First-principles data

Bi2InS4I (space group C2/m) by r2SCAN + spin-orbit coupling -> valence-band spin-splitting energy 0.00 meV, valence-band spin-splitting coefficient α 0.00 eV Å, conduction band spin-splitting energy 0.00 meV, conduction-band spin-splitting coefficient α 0.00 eV Å
RbScIn2Cl6 (space group R-3) by r2SCAN + spin-orbit coupling -> valence-band spin-splitting energy 0.00 meV, valence-band spin-splitting coefficient α 0.00 eV Å, conduction band spin-splitting energy 0.00 meV, conduction-band spin-splitting coefficient α 0.00 eV Å
C17H15NO (space group P-1, triclinic) by r2SCAN + spin-orbit coupling -> valence-band spin-splitting energy 0.00 meV, valence-band spin-splitting coefficient α 0.00 eV Å, conduction band spin-splitting energy 0.00 meV, conduction-band spin-splitting coefficient α 0.00 eV Å
ZnAu2(CN)8·8H2O (space group P-1, triclinic) by r2SCAN + spin-orbit coupling -> valence-band spin-splitting energy 0.00 meV, valence-band spin-splitting coefficient α 0.00 eV Å, conduction band spin-splitting energy 0.00 meV, conduction-band spin-splitting coefficient α 0.00 eV Å
C2H10N2O8P2Zn2 (space group C2/c, monoclinic) by r2SCAN + spin-orbit coupling -> valence-band spin-splitting energy 0.00 meV, valence-band spin-splitting coefficient α 0.00 eV Å, conduction band spin-splitting energy 0.00 meV, conduction-band spin-splitting coefficient α 0.00 eV Å
Ag3Ga(PO4)2 (space group C2/m, monoclinic) by r2SCAN + spin-orbit coupling -> valence-band spin-splitting energy 0.00 meV, valence-band spin-splitting coefficient α 0.00 eV Å, conduction band spin-splitting energy 0.00 meV, conduction-band spin-splitting coefficient α 0.00 eV Å
Rb3K4AgCl8 (rubidium potassium silver chloride) (space group C2/m, monoclinic) by r2SCAN + spin-orbit coupling -> valence-band spin-splitting energy 0.00 meV, valence-band spin-splitting coefficient α 0.00 eV Å, conduction band spin-splitting energy 0.00 meV, conduction-band spin-splitting coefficient α 0.00 eV Å
Sr3CaBr6Cl2 (space group C2/m) by r2SCAN + spin-orbit coupling -> valence-band spin-splitting energy 0.00 meV, valence-band spin-splitting coefficient α 0.00 eV Å, conduction band spin-splitting energy 0.00 meV, conduction-band spin-splitting coefficient α 0.00 eV Å
Rb2TlAlSb2 (space group Ibam) by r2SCAN + spin-orbit coupling -> valence-band spin-splitting energy 0.00 meV, valence-band spin-splitting coefficient α 0.00 eV Å, conduction band spin-splitting energy 0.00 meV, conduction-band spin-splitting coefficient α 0.00 eV Å
LiCuThSe3 (lithium copper thorium selenide) (space group Cmcm, orthorhombic) by r2SCAN + spin-orbit coupling -> valence-band spin-splitting energy 0.00 meV, valence-band spin-splitting coefficient α 0.00 eV Å, conduction band spin-splitting energy 0.00 meV, conduction-band spin-splitting coefficient α 0.00 eV Å
RbMgCl3·6H2O (space group C2/c) by r2SCAN + spin-orbit coupling -> valence-band spin-splitting energy 0.00 meV, valence-band spin-splitting coefficient α 0.00 eV Å, conduction band spin-splitting energy 0.00 meV, conduction-band spin-splitting coefficient α 0.00 eV Å
ThSnTe3 (space group P21/m) by r2SCAN + spin-orbit coupling -> valence-band spin-splitting energy 0.00 meV, valence-band spin-splitting coefficient α 0.00 eV Å, conduction band spin-splitting energy 0.00 meV, conduction-band spin-splitting coefficient α 0.00 eV Å